B2GP-PLYP-D3(BJ)//ωB97X-D3(BJ) run on vapor-phase Nb(SH)5 splitting into neutral Nb(SH)4 and SH fragments (remark: not checked against measurements) finished: bond cleavage energy at 0 K = 2.21 eV
B2GP-PLYP-D3(BJ)//ωB97X-D3(BJ) run on gas-phase dissociation Ru(dmae) → Ru + dmae, dmae: 2-dimethylaminoethoxo (remark: not checked against measurements; a ground state's spin is unsure; spin-contaminated; an atom's spin-orbit lowering may be too small) finished: bond cleavage energy at 0 K = 3.34 eV
r²SCAN-D4//ωB97X-D3(BJ) run on gas-phase dissociation tmeda → (CH3)2NCHCH2N(CH3)2 + H, parent molecule: tetramethylethylenediamine (remark: not checked against measurements) finished: bond cleavage energy at 0 K = 3.55 eV
r²SCAN-D4//ωB97X-D3(BJ) run on gas-phase dissociation Al(C5Me5) → Al + C5Me5 (remark: not checked against measurements) finished: bond cleavage energy at 0 K = 3.65 eV
ωB97M-V//ωB97X-D3(BJ) run on vapor-phase BH3(OH2) splitting into neutral BH3 and H2O fragments (remark: not checked against measurements) finished: bond cleavage energy at 0 K = 0.48 eV
PBE0-D3(BJ)//ωB97X-D3(BJ) run on cleavage of the SnF2(NH2)–F bond in gas-phase SnF3(NH2) (remark: not checked against measurements) finished: bond cleavage energy at 0 K = 4.46 eV
PBE0-D3(BJ)//ωB97X-D3(BJ) run on gas-phase dissociation (CH2SiH2)3 → C3H11Si3 (SMILES [CH]1[SiH2]C[SiH2]C[SiH2]1) + H, parent molecule: 1,3,5-trisilacyclohexane (remark: not checked against measurements) finished: bond cleavage energy at 0 K = 4.06 eV
PBE0-D3(BJ)//ωB97X-D3(BJ) run on cleavage of the YHCl–Cl bond in gas-phase YHCl2 (remark: not checked against measurements) finished: bond cleavage energy at 0 K = 5.29 eV
ωB97M-V//ωB97X-D3(BJ) run on gas-phase dissociation InCl3(NCMe) → InCl3 + MeCN, NCMe: acetonitrile (remark: not checked against measurements) finished: bond cleavage energy at 0 K = 0.94 eV
CCSD(T)//ωB97X-D3(BJ) run on the gas-phase dissociation (CH2SiH2)2 → C2H7Si2 (SMILES [CH]1[SiH2]C[SiH2]1) + H, parent molecule: 1,3-disilacyclobutane (remark: not checked against measurements) finished: bond cleavage energy at 0 K = 4.18 eV
CCSD(T)//ωB97X-D3(BJ) run on cleavage of the InH2(CO)–H bond in gas-phase InH3(CO) (remark: not checked against measurements) finished: bond cleavage energy at 0 K = 3.09 eV
B2GP-PLYP-D3(BJ)//ωB97X-D3(BJ) run on the gas-phase dissociation Hacnac → CH3NHC(CH)CH3 + CH3CO, parent molecule: 4-methylamino-3-penten-2-one (remark: not checked against measurements) finished: bond cleavage energy at 0 K = 4.58 eV
CCSD(T)//ωB97X-D3(BJ) run on the gas-phase dissociation BH2(SiMe3) → BH(SiMe3) + H (remark: not checked against measurements) finished: bond cleavage energy at 0 K = 4.26 eV
ωB97M-V//ωB97X-D3(BJ) run on cleavage of the LaF2–F bond in gas-phase LaF3 (remark: not checked against measurements) finished: bond cleavage energy at 0 K = 6.74 eV
ωB97M-V//ωB97X-D3(BJ) run on gas-phase dissociation InCl(NMe3) → In(NMe3) + Cl (remark: not checked against measurements) finished: bond cleavage energy at 0 K = 4.64 eV
B2GP-PLYP-D3(BJ)//ωB97X-D3(BJ) run on cleavage of the AlCl2(AsH3)–Cl bond in gas-phase AlCl3(AsH3) (remark: not checked against measurements) finished: bond cleavage energy at 0 K = 5.15 eV